Simulation summary

With PBE+D3(BJ), we obtain for ordered W0.5Mo0.5Te2 (P21/m, No. 11) a density of states within about 0.4 eV of the Fermi level of 0.336 states/eV per atom.